cubic FePtNi6 (space group #225), Co_Fe defect, 1 of 4 replaced
functional: PBEsol
density of states within about 0.4 eV of the Fermi level: 1.222 states/eV per atom
spin polarisation near the Fermi level: -59.81 %
net spin moment of the cell: 27.57 μB
largest spin moment on one atom: 2.970 μB

PbSi2GeSn2 (space group P3m1)
functional: PBE+SOC
density of states within about 0.4 eV of the Fermi level: 0.068 states/eV per atom